First-principles data

[harmonic transition-state theory on rev-vdW-DF2] surface reaction MoOCl4_ad → MoCl4_ad + O_ad on Si-terminated MoSi2(112) (tetragonal phase) in the presence of 7.3 coadsorbed H per nm², simulation cell of 1.24 nm² in the surface plane (remark: this method missed its lab check on clean surfaces' barriers; the barrier may be too high, as the path starts above the reactants' lowest state; the surface itself rearranges; the layer rearranges into a higher form than its reference, and a lower one may exist; any barrier to entering the layer is left out; may be too fast, as any rise to the separated fragments isn't counted): log10 of the reactive sticking coefficient at 300 °C, neglecting site blocking by the layer = 0.0
[r2SCAN molecular dynamics] initially bare TiN(100), after adding 8.4 Cl per nm², one impact of a neutral 50 eV Ar atom, incidence 0° from the normal, target 0.1 Å from the outermost atom, Cl, straight path 0.10 Å from Cl elevated 2.2 Å above the top and 0.10 Å from Ti at the top, T_slab = 0 K, depth counted down from the host's highest atom, negative above (remark: one trajectory, not a mean): increase in potential energy at t = 45.4 fs = 26.75 eV, increase in potential energy at t = 70 fs = 30.41 eV, increase in potential energy at t = 94.6 fs = 31.37 eV, increase in potential energy at t = 119.5 fs = 28.68 eV, increase in potential energy at t = 164 fs = 26.70 eV, increase in potential energy at t = 186.5 fs = 26.81 eV
[r2SCAN+rVV10//rev-vdW-DF2] reaction Ni(CH2CHCH2)(Cp)* → Ni(CH2CCH2)(Cp)* + H* on Ni-terminated δ-Ni2Si(100) (axes b < a < c) precovered with 4.8 I per nm², simulation cell of 1.05 nm² in the surface plane (remark: the same calculation in rev-vdW-DF2 missed its lab check on clean surfaces' barriers; the barrier may be too high, as the path starts above the reactants' lowest state; the layer rearranges into a higher form than its reference, and a lower one may exist; a lower path may have been missed; any barrier to entering the layer is left out): transition-state energy relative to the gas-phase reactant = 0.19 eV
[PBEsol ΔSCF on r2SCAN+rVV10 geometries] TiO2(001) (anatase, hydroxylated, terminal OH at 4.7 nm⁻²), surface O atom (bonded to H and 2 Ti; 1.1 Å below the adsorbate-free surface's top heavy atom) beside the adsorbed product of the step O-H* + TiCl4 → O-TiCl3* + HCl, coverage 0.78 × 10¹⁴ cm⁻² (remark: its lab check passed, but had no case like this; the real surface's full reconstruction is left out; the product may have lower forms): O 1s BE (vs. E_vac of the adsorbate-free surface, one-point calibration to experiment) = 536.89 eV, O 1s CLS relative to the substrate component = 1.20 eV
[r2SCAN+rVV10] bare Ir(111), band of the wag of CH2 bonded to C and Ir (mixed with the rock of CH3 bonded to C; one mode per cell) at the reacting site before the step Et* + H* → C2H6 (earlier: C2H6 dissociates at a bond to H), 1.0 nm² cell (remark: not checked against measurements): infrared intensity I⊥ (per cell, field perpendicular to the surface plane) = 7.2 km/mol
[r2SCAN on r2SCAN+rVV10 geometries] bare monoclinic HfO2(001), surface Hf atom (bonded to 6 O, and to F of the adsorbate; 1.2 Å below the adsorbate-free surface's top heavy atom) beside reacted NF3 (split into N (on O) and 3 × F (on Hf)), coverage 0.95 per nm² (remark: the surface is metastable, as it has a lower form; other products may be lower): ground-state q_Bader(Hf) = 2.64 e, final-state partial charge on Hf from Bader analysis, including the charge of the core hole = 2.79 e
[r2SCAN+rVV10] bare Mo(110) surface, band of the symmetric Mo-O stretch of O bonded to three Mo (one mode per cell) at the reacting site after the step OMe* → O* + CH3* (earlier: OMe is adsorbed alone), lateral cell size 1.1 nm² (remark: such values missed their lab check in r2SCAN+rVV10; the product may have lower forms): harmonic frequency ω = 547 1/cm, harmonic freq. (deuterated, H → D) = 545 1/cm
[r2SCAN+rVV10] unsupported 6-cation-layer (100) slab cleaved from ferroelectric o-ZrO2 (Pca21), c-axis polarization, clean 1×2 cell, 1 substitutional Al on Zr and 1 interstitial H per 51 Å² cell, dopants in the surface layer of cations (remark: not checked against measurements; the doped film is only metastable): average bond-vector distortion on doping, cation layer 1 counted from the dopant side = 0.38 Å, average bond-vector distortion on doping, cation layer 2 counted from the dopant side = 0.20 Å, average bond-vector distortion on doping, cation layer 3 counted from the dopant side = 0.08 Å, average bond-vector distortion on doping, cation layer 4 counted from the dopant side = 0.04 Å, average bond-vector distortion on doping, cation layer 5 counted from the dopant side = 0.02 Å, average bond-vector distortion on doping, cation layer 6 counted from the dopant side = 0.02 Å
[RPBE//rev-vdW-DF2] reaction Co(tmeda)Cl2* → Co(CH3N(CH2)CH2CH2N(CH3)CH3)Cl2* + H* on Co/Si-terminated CoSi(100) precovered with 6.4 Cl per nm², 1.56 nm² cell, tmeda: tetramethylethylenediamine (remark: the barrier may be too low, as DFT didn't follow the whole path; the reactant is unbound in this method, so this means little): transition-state energy relative to the adsorbed reactant = 1.49 eV
[DD-PBE0 on HSE06 geometries] wurtzite AlN (P63mc), Mg on Al's site next to Zn on Al's site, charge +1, spin 3/2, about C1 symmetry, nucleus: Zn with 4 N at 1.92 to 2.07 Å, part of the defect, 4.92 Å from the atom with the most spin (remark: the ground state is unsure): zinc-67 nuclear quadrupole coupling constant (NQCC) = -36.5 MHz, local spin population from Voronoi analysis = 0.102 electrons
[transition-state theory on r2SCAN+rVV10 with PBEsol's prefactor] single adatom of Pt at a step of type A (square microfacet) on Ru(0001) (remark: this method missed its lab check on barriers; the slab's magnetism may be an artefact; the prefactor is assumed, and may be tenfold off): step-edge exchange rate per path for adatom descent at 25 °C = 3.4 s⁻¹, step-edge exchange rate per path for adatom descent at 100 °C = 780 s⁻¹, step-edge exchange rate per path for adatom descent at 250 °C = 390000 s⁻¹, step-edge exchange rate per path for adatom descent at 400 °C = 1.2e+07 s⁻¹
[r2SCAN+rVV10] pristine (0001) facet of alpha-Al2O3, band of the Hf-O stretch of O bonded to Al and Hf (mixed with the antisymmetric Al-O stretch of O bonded to three Al and Hf; Al-O stretch of O bonded to three Al and Hf; one mode per cell) at the reacting site after the step HfCl3* → HfCl2* + Cl* (earlier: HfCl4 dissociates at its bond to Cl), lateral cell size 1.4 nm² (remark: not checked against measurements; other bonds also changed, which the equation doesn't show; the product may have lower forms; less sure, as it couples to atoms that were held): infrared intensity I⊥ (per cell, field perpendicular to the surface plane) = 51 km/mol